DFT results

When BaCaCdGa2GeO8 (P3, #143) is calculated with r²SCAN, the density is 5.26 g/cm³, the energy above competing phases is 48 meV/atom and the cohesive energy is 4.93 eV/atom.
When Ag39Te4 (P-42m) is calculated with r2SCAN+rVV10, the density is 9.61 g/cm³, the energy above competing phases is 41 meV/atom, the cohesive energy is 3.09 eV/atom and the states at Fermi level is 0.35 per eV per atom.
When indium tungsten selenide (In3W2Se7) (P-6, #174) is calculated with vdW-DF3-opt2, the density is 6.86 g/cm³ and the energy above competing phases is 32 meV/atom.
When yttrium hafnium sulfide (Y2HfS5) (C2/c, #15) is calculated with r²SCAN, the density is 4.33 g/cm³, the energy above competing phases is 64 meV/atom and the cohesive energy is 5.79 eV/atom.